Calculated properties

Task: estimate the r²SCAN result for BaPtSi in P213.
Answer: average volume per atom 24.8 Å3/atom

Q: What does r²SCAN give for monoclinic Pd3PtCu6 intermetallic in P2_1/m, No. 11?
A: The ρ is 11.49 g/cm3, the energy relative to competing phases is 15 meV atom⁻¹, the cohesive energy (E_coh) is 4.26 eV atom⁻¹ and the N(EF) is 0.24 per eV per atom.

Q: What does r²SCAN give for the (110) surface of MgPd4Au4 in I4/mmm?
A: The surface formation energy is 1.44 J m-2.

Task: estimate the r²SCAN result for cubic iron aluminum silicide (Fe2Al3Si) in Fd-3m, No. 227.
Answer: site magnetic moment (max.) 1.27 μB, net magnetization 0.00 T, Fermi-level spin polarization magnitude 0.00 % and energy advantage of parallel spin alignment over the best alternative arrangement -39 meV per magnetic atom